DFT results

Mo2 Se7 Te1 W2 [P3m1] by GFN1-xTB (tight binding) (remark: without LO-TO splitting) → top optical phonon 309 cm⁻¹